First-principles data

Within r2SCAN+rVV10, the etch step (*Ge)(*GeH)2Ge(OCH3) + HCl(g) → (*Ge)(*GeH)GeCl(OCH3) + *GeH2 (HCl breaking the Ge-Ge chain bond) on (110) surface of germanium with every outermost atom terminated by a single hydrogen atom (cell area 1.36 nm²) is found to have a Ge-Cl distance at the transition state (a bond that the reaction forms) of 2.80 Å, a Ge-H distance at the transition state (a bond that the reaction forms) of 1.69 Å, a Cl-H distance at the transition state (a bond that the reaction breaks) of 1.95 Å, a Ge-Ge distance at the transition state (a bond that the reaction breaks) of 2.98 Å and a lower bound on the transition state's imaginary frequency of 358 cm-1. Within rev-vdW-DF2, the band of the O-H stretch of hydrogen-bonded OH bonded to Si (the lower in wavenumber of 2 such; one mode per cell) at the reacting site before the step O-H* + (O)2Hf(C5H5)(NMe2)* → (O)3Hf(C5H5)* + HNMe2 (earlier: HfCp(NMe2)3 binds at O-H and loses NMe2 as HNMe2, then the grafted group loses NMe2 as HNMe2 to another O-H) on amorphous SiO2 surface with 4.1 OH groups per nm² (1.5 nm² surface cell) (remark: not checked against measurements; one small patch, and a learned potential made the glass) is found to have an infrared intensity (per cell, field normal to the surface) of 0.1 km/mol.